DFT results

At the r2SCAN molecular dynamics level, one impact of a neutral 50 eV Ar atom on Cl:Si₀.₅Ge₀.₅(100)-2×1 with one terminal Cl on each of the two atoms of every dimer (θ = 0°, impact point 0.1 Å from the topmost atom, Cl, trajectory 0.10 Å from Cl sitting 2.0 Å above the top and 0.75 Å from top-level Ge, T = 0 K, depth measured downward from the host's top atom, negative above it) (remark: one trajectory, not a mean) shows a kinetic energy of the slab (at 603 fs) of 7.68 eV.

According to r2SCAN molecular dynamics, one impact of a neutral 25 eV Ar atom on β-Si₃N₄(0001), 6.0 nm⁻² NH₂ + 6.0 nm⁻² NH, + 2.7 nm⁻² HCl (incident along the normal, on a line that passes 1.67 Å from Cl 1.9 Å above the top and 1.51 Å from H 0.5 Å above the top, slab at 0 K, depths below the host's highest atom, negative above it) (remark: one trajectory, not a mean) has a kinetic energy of the slab (at 1.2 fs) of 0.00 eV, a kinetic energy of the slab (at 7.1 fs) of 0.00 eV, a kinetic energy of the slab (at 13 fs) of 0.01 eV, a kinetic energy of the slab (at 19 fs) of 0.18 eV, a kinetic energy of the slab (at 25.2 fs) of 1.43 eV and a kinetic energy of the slab (at 31.8 fs) of 3.55 eV.

According to r2SCAN molecular dynamics, one impact of a neutral 25 eV Kr atom on dimerized Si(100) (2×1) with a single H chemisorbed on every dimer atom (incidence normal to the surface, impact site 0.1 Å from the uppermost Si atom, passing 0.58 Å from H sitting 1.4 Å above the top and 0.10 Å from Si sitting at the top, target at 0 K, depths relative to the host's topmost atom, positive down) (remark: one trajectory, not a mean) has a kinetic energy of the slab (at 48.9 fs) of 6.95 eV, a kinetic energy of the slab (at 66.6 fs) of 12.81 eV, a kinetic energy of the slab (at 148 fs) of 3.30 eV, a kinetic energy of the slab (at 268.8 fs) of 6.14 eV, a kinetic energy of the slab (at 322.9 fs) of 5.18 eV and a kinetic energy of the slab (at 395.4 fs) of 4.38 eV.

At the r2SCAN molecular dynamics level, one impact of a neutral 25 eV Ar atom on GaN(0001), with three Cl for every four top Ga atoms (incident along the normal, aimed at a point 0.1 Å from the highest Ga atom, on a line that passes 1.78 Å from Cl 1.8 Å above the top and 1.85 Å from Cl 1.8 Å above the top, slab at 0 K, depths below the host's highest atom, negative above it) (remark: the total energy wasn't well conserved; one trajectory, not a mean) shows a kinetic energy of the slab (at 41.8 fs) of 8.55 eV, a kinetic energy of the slab (at 46.4 fs) of 11.53 eV, a kinetic energy of the slab (at 138.4 fs) of 9.04 eV, a kinetic energy of the slab (at 220.3 fs) of 7.64 eV, a kinetic energy of the slab (at 270.8 fs) of 6.70 eV and a kinetic energy of the slab (at 338.2 fs) of 6.00 eV.

At the r2SCAN molecular dynamics level, one impact of a neutral 50 eV Ar atom on isolated graphene monolayer (normally incident, aimed 1.10 Å from one top-layer C atom and 1.11 Å from another, substrate temperature 0 K, depths relative to the highest substrate atom, negative above it) (remark: one trajectory, not a mean) shows a kinetic energy of the slab (at 0.8 fs) of 0.00 eV, a kinetic energy of the slab (at 5 fs) of 0.00 eV, a kinetic energy of the slab (at 9.2 fs) of 0.05 eV, a kinetic energy of the slab (at 13.5 fs) of 1.13 eV, a kinetic energy of the slab (at 16.3 fs) of 3.75 eV and a kinetic energy of the slab (at 19.4 fs) of 8.22 eV.

According to r2SCAN molecular dynamics, one impact of a neutral 35 eV Ar atom on molybdenum (110) with 0.5 monolayer of adsorbed oxygen in threefold hollow sites, forming a (2×1) superstructure (incident along the normal, on a line that passes 0.97 Å from Mo 0.1 Å below the top and 1.70 Å from Mo at the top, slab at 0 K, depths below the host's highest atom, negative above it) (remark: one trajectory, not a mean) has a kinetic energy of the slab (at 29.4 fs) of 8.68 eV, a kinetic energy of the slab (at 41.7 fs) of 18.31 eV, a kinetic energy of the slab (at 53.3 fs) of 14.89 eV, a kinetic energy of the slab (at 64.6 fs) of 11.60 eV, a kinetic energy of the slab (at 85.3 fs) of 10.98 eV and a kinetic energy of the slab (at 95.6 fs) of 8.61 eV.

At the r2SCAN molecular dynamics level, one impact of a neutral 15 eV Ar atom on initially bare W(110), after adding 14.2 F per nm² (incident along the normal, aimed at a point 0.1 Å from the highest atom, which is F, on a line that passes 0.08 Å from F 1.6 Å above the top and 1.37 Å from W at the top, slab at 0 K, depths below the host's highest atom, negative above it) (remark: one trajectory, not a mean) shows a kinetic energy of the slab (at 1.3 fs) of 0.00 eV, a kinetic energy of the slab (at 8.9 fs) of 0.00 eV, a kinetic energy of the slab (at 16.6 fs) of 0.10 eV, a kinetic energy of the slab (at 24.6 fs) of 2.88 eV, a kinetic energy of the slab (at 26.4 fs) of 4.04 eV and a kinetic energy of the slab (at 57.4 fs) of 8.33 eV.